DFT results

Calculations on Os solute in NTa (P-62m, no. 189) (rich limits from the elemental reference phases or the onset of spontaneous vacancy formation, neglecting secondary compound phases) with r2SCAN (remark: not checked against measurements; may not be converged with the cell's size; this route is in doubt) yield an equilibrium activation energy for diffusion by the interstitial mechanism, relative to its most stable site (Ta-rich limit) of 7.50 eV and an equilibrium activation energy for diffusion by the interstitial mechanism, relative to its most stable site (N-rich limit) of 10.20 eV. With optB86b-vdW on r2SCAN geometries, we obtain for Mo solute in N3Nb4 (I4/mmm, no. 139) (rich limits from the elemental reference phases or the onset of spontaneous vacancy formation, neglecting secondary compound phases) (remark: not checked against measurements; this route is in doubt) an equilibrium activation energy for diffusion by the interstitial mechanism, relative to its most stable site (Nb-rich limit) of 8.70 eV and an equilibrium activation energy for diffusion by the interstitial mechanism, relative to its most stable site (N-rich limit) of 10.71 eV. Calculations on Co solute in Si2Ti (Cmcm, no. 63) (rich limits from the elemental reference phases or the onset of spontaneous vacancy formation, neglecting secondary compound phases) with RPBE on r2SCAN geometries (remark: not checked against measurements) yield an equilibrium activation energy for diffusion by the interstitial mechanism, relative to its most stable site (Ti-rich limit) of 4.06 eV and an equilibrium activation energy for diffusion by the interstitial mechanism, relative to its most stable site (Si-rich limit) of 3.49 eV. With r2SCAN, we obtain for Be solute in CMo (P-6m2, no. 187) (rich limits from the elemental reference phases or the onset of spontaneous vacancy formation, neglecting secondary compound phases) (remark: not checked against measurements) an equilibrium activation energy for diffusion by the interstitial mechanism, relative to its most stable site (Mo-rich limit) of 4.66 eV and an equilibrium activation energy for diffusion by the interstitial mechanism, relative to its most stable site (C-rich limit) of 4.66 eV. With RPBE on r2SCAN geometries, we obtain for dissolved Ta in MoN (Pnma) (rich limits set by the pure elements or spontaneous vacancies, ignoring other compounds) (remark: not checked against measurements; the perfect host can distort, which makes this less sure; this route is in doubt) an equilibrium activation energy for diffusion by the interstitial mechanism, relative to its most stable site (Mo-rich limit) of 9.89 eV and an equilibrium activation energy for diffusion by the interstitial mechanism, relative to its most stable site (N-rich limit) of 10.33 eV. Calculations on Re solute in CTa2 (P-3m1, no. 164) (rich limits from the elemental reference phases or the onset of spontaneous vacancy formation, neglecting secondary compound phases) with PBEsol on r2SCAN geometries (remark: not checked against measurements) yield an equilibrium activation energy for diffusion by the interstitial mechanism, relative to its most stable site (Ta-rich limit) of 8.84 eV and an equilibrium activation energy for diffusion by the interstitial mechanism, relative to its most stable site (C-rich limit) of 9.84 eV. Calculations on Sn solute in Mo3Si (Pm-3n, no. 223) (rich limits from the elemental reference phases or the onset of spontaneous vacancy formation, neglecting secondary compound phases) with r2SCAN (remark: not checked against measurements) yield an equilibrium activation energy for diffusion by the interstitial mechanism, relative to its most stable site (Mo-rich limit) of 10.51 eV and an equilibrium activation energy for diffusion by the interstitial mechanism, relative to its most stable site (Si-rich limit) of 9.18 eV.